Hf single atom + V_S(top) in free-standing 1H-WS2 monolayer, adsorbed from above, 80-atom sheet supercell; r2SCAN+rVV10; absolute HOMO level on the vacuum scale, atom side -5.29 eV; bottom empty electronic level, measured from the vacuum level on the side where the atom sits -3.64 eV
one Ti atom on suspended single-layer 1H-WSe2 with two vertically aligned Se vacancies, one per face, adsorption geometry, 79-atom sheet under periodic boundary conditions; HSE06+rVV10 on r2SCAN+rVV10 geometries; absolute HOMO level on the vacuum scale, atom side -5.19 eV; bottom empty electronic level, measured from the vacuum level on the side where the atom sits -3.55 eV
one Zr adatom on a free-standing one-layer h-BN sheet with a single B vacancy whose 3 rim atoms are O in place of the host atoms, adsorption geometry, 71-atom sheet under periodic boundary conditions; HSE06+rVV10 on r2SCAN+rVV10 geometries; absolute HOMO level on the vacuum scale, atom side -3.02 eV; bottom empty electronic level, measured from the vacuum level on the side where the atom sits -1.98 eV
Na adatom on freestanding 1H-MoS2 (monolayer) with a triple S-column vacancy around one ring, adsorption geometry, 75-atom sheet under periodic boundary conditions; HSE06+rVV10 on r2SCAN+rVV10 geometries; absolute HOMO level on the vacuum scale, atom side -5.55 eV; bottom empty electronic level, measured from the vacuum level on the side where the atom sits -4.60 eV